DFT results

Neutral interstitial H in BaPt3Cu2 (P6/mmm, #191) (36-atom cell, from the pure elements) was studied in r²SCAN, where its ΔEf equals 0.14 eV. the (110) Au2AgZn surface (P4/mmm, #123) (6.3 Å film) was studied in GGA-PBEsol (remark: doubtful), where its electronic density of states near the Fermi level (within about 0.2 eV) equals 0.259 states/eV per atom. Within optB88-vdW, a substitutional Br impurity at the Se site (site 1 of 4) in TiZr2TaSe8 (C2/m, #12) (1 in 16) is found to have a substitution energy E_sub of -0.43 eV. Within MS-PBEl, Fe substituting for Si in chalcopyrite MgSiAs2 (I-42d) (1 in 8) is found to have a substitution energy E_sub of 1.82 eV. Within GGA-PBEsol, a substitutional P impurity at the Se site in CaLaSe2 (I4_1/amd, #141) (1 in 16) is found to have a substitution energy E_sub of 0.75 eV. Within r2SCAN+SOC, ZrTi2MoZn2 (Cmmm) is found to have an electronic density of states near the Fermi level (within about 0.4 eV) of 0.797 states/eV per atom and an energy relative to the composition-weighted average of Ti3MoZn2 and Zr3MoZn2 in their Cmmm forms of 47.07 meV/atom. A substitutional Nb impurity at the W site (next to 6 Te) in ordered W0.5Mo0.5S0.25Te1.75 (P3m1, #156) (1 in 6) was studied in r2SCAN+rVV10, where its unit-cell parameter a equals 3.502 Å, its c-axis length equals 27.87 Å, its ⟨dNN⟩ (dopant site, 6-fold coordination) equals 2.756 Å and its relative change in mean atomic volume equals 0.288 %. Within GGA-PBEsol, a substitutional Sn impurity at the Al site (site 4 of 4) in WMoCuAl9 (P312, #149) (1 in 27) is found to have a substitution energy E_sub of 0.71 eV.